First-principles data

r²SCAN+rVV10 gives the reaction O-SiMe3* + H2O → O-H* + SiMe3(OH) (inhibitor's displacement; following O-H* + SiMe3(NMe2) → O-SiMe3* + HNMe2; the grafted Si is bonded to one O of the surface) on α-cristobalite SiO2(101) with 4.9 single silanols per nm² (1.63 nm² cell) a H-O internuclear distance across the new bond in the optimized product structure of 0.97 Å.